First-principles data

CdHgZnSe<sub>3</sub> (P3m1, No. 156), using the CdHgZnS<sub>3</sub> cell parameters | PBEsol+D3 (remark: doubtful: the gap is so narrow that the bands may be crossed or inverted) | calculated minimum direct band gap 0.134 eV